Simulation summary

At the harmonic transition-state theory on RPBE//rev-vdW-DF2 level, the reaction COOH* → CO2* + H* on Mo(110) precovered with 10.7 O per nm² (1.12 nm² cell) (remark: the layer has a lower arrangement that the search missed; the barrier may be far too high, as the path may not begin at the reactant's lowest pose; the layer rearranges into a higher form than its reference, and a lower one may exist) shows a log10 of the forward rate constant in s⁻¹ (200 °C) of -5.8, a log10 of the forward rate constant in s⁻¹ (300 °C) of -2.5 and a log10 of the forward rate constant in s⁻¹ (400 °C) of -0.2.